crystal; space group; functional; ion-clamped dielectric constant (r²SCAN)
NaAlTe2; I4/mcm; r2SCAN; 6.62
Cu2Al2Se3S; C2; r2SCAN; 6.71